With PBEsol + Landauer transport, we obtain for the Σ13(510)[001] symmetric tilt GB in fcc Ir (remark: the same calculation in r2SCAN missed its lab check) a Sharvin-corrected specific resistance of 0.542 fΩ m², a mean reflection coefficient for electrons of 52.6 % and a Landauer conductance per unit area of 0.9703 ×10¹⁵ S/m².
Calculations on the Σ5 (310)[001] symmetric tilt grain boundary in bcc Mo with LAK + Landauer transport (remark: the same calculation in r2SCAN missed its lab check) yield a Sharvin-corrected specific resistance of 0.703 fΩ m², a mean reflection coefficient for electrons of 45.5 % and a Landauer conductance per unit area of 0.6467 ×10¹⁵ S/m².